C at the Ga position (CGa) in β-Ga2O3 (C relaxed away from the tetrahedral Ga position, charge state +1) was studied in r²SCAN + T-matrix (remark: not checked against measurements; the defect's scattering is probably a little low; a charged defect's resonance can depend on the cell's size), where its lowest resonant phonon-scattering frequency, sharp or broad, from the scattering phase shifts equals 3.6 THz. Within HSE06 (partly with r²SCAN force constants) + T-matrix, vanadium at the C position in beta-SiC (q = +3, V displaced from the lattice site on relaxation, similar to a vacancy–interstitial complex) (remark: not checked against measurements; the defect's scattering is probably a little low; a charged defect's resonance can depend on the cell's size) is found to have a lowest resonant phonon-scattering frequency, sharp or broad, from the scattering phase shifts of 4.4 THz. In at the Si position (InSi) in beta-Si3N4 [P63/m] (q = -3, In displaced from the lattice site on relaxation, similar to a vacancy–interstitial complex) was studied in PBEsol (partly with r²SCAN force constants) + T-matrix (remark: not checked against measurements; the defect's scattering is probably a little low; a charged defect's resonance can depend on the cell's size; this method makes the pure crystal's conductivity far too high), where its lowest resonant phonon-scattering frequency, sharp or broad, from the scattering phase shifts equals 2.5 THz. Within r²SCAN + T-matrix, Li on Ge's site in diamond-cubic Ge [Fd-3m] (charge -3, Li relaxed off the site, like an interstitial beside a vacancy) (remark: not checked against measurements; rough, as its electronic state depends on the k-points; rough, as an atom is too loosely held to be harmonic; sensitive to a small gap between the defect's levels) is found to have a lowest resonant phonon-scattering frequency, sharp or broad, from the scattering phase shifts of 1.6 THz. Within r²SCAN + T-matrix, Hf at a substitutional site (HfC) in diamond (C) (electrically neutral) (remark: not checked against measurements) is found to have a lowest resonant phonon-scattering frequency, sharp or broad, from the scattering phase shifts of 3.4 THz. Within PBEsol (partly with r²SCAN force constants) + T-matrix, Mn at the Al position (MnAl) in alpha-Al2O3 [R-3c] (defect charge -1, spin magnetic moment 5 μ_B) (remark: not checked against measurements; the defect's scattering is probably a little low; a charged defect's resonance can depend on the cell's size; leaves out scattering by the defect's spin or reorientation) is found to have a lowest resonant phonon-scattering frequency, sharp or broad, from the scattering phase shifts of 4.9 THz. Within HSE06 (partly with r²SCAN force constants) + T-matrix, Nb on Zn's site in ZnInGaO4 [R3m] (ordered model, charge +3) (remark: not checked against measurements; the defect's scattering is probably a little low; a charged defect's resonance can depend on the cell's size; the real, disordered material conducts heat much less well) is found to have a lowest resonant phonon-scattering frequency, sharp or broad, from the scattering phase shifts of 1.9 THz. Pb at a substitutional site (PbSi) in diamond cubic Si [Fd-3m] (electrically neutral) was studied in r²SCAN + T-matrix (remark: not checked against measurements), where its lowest resonant phonon-scattering frequency, sharp or broad, from the scattering phase shifts equals 2.0 THz. Within HSE06 (partly with r²SCAN force constants) + T-matrix, Ta at the B position (TaB) in zincblende BP [F-43m] (relaxed off-site Ta configuration, +2 charge state) (remark: not checked against measurements; from a small supercell, whose images affect the defect strongly) is found to have a lowest resonant phonon-scattering frequency, sharp or broad, from the scattering phase shifts of 3.1 THz. An interstitial Al atom (Al_i) in cubic InAs [F-43m] (charge state +3) was studied in PBEsol (partly with r²SCAN force constants) + T-matrix (remark: not checked against measurements; the defect's scattering is probably a little low; a charged defect's resonance can depend on the cell's size; the host's gap nearly or wholly closes in this functional), where its lowest resonant phonon-scattering frequency, sharp or broad, from the scattering phase shifts equals 2.2 THz. S at the N position (SN) in wurtzite AlN (charge state +1) was studied in PBEsol (partly with r²SCAN force constants) + T-matrix (remark: not checked against measurements; the defect's scattering is probably a little low; a charged defect's resonance can depend on the cell's size), where its lowest resonant phonon-scattering frequency, sharp or broad, from the scattering phase shifts equals 4.9 THz. Pd at the Ga position (PdGa) in wurtzite GaN (charge q = 0, 2S = 3) was studied in r²SCAN + T-matrix (remark: not checked against measurements; leaves out scattering by the defect's spin or reorientation), where its lowest resonant phonon-scattering frequency, sharp or broad, from the scattering phase shifts equals 3.2 THz. Na on B's site in BN [F-43m] (charge -2) was studied in r²SCAN + T-matrix (remark: not checked against measurements; the defect's scattering is probably a little low; a charged defect's resonance can depend on the cell's size), where its lowest resonant phonon-scattering frequency, sharp or broad, from the scattering phase shifts equals 7.8 THz.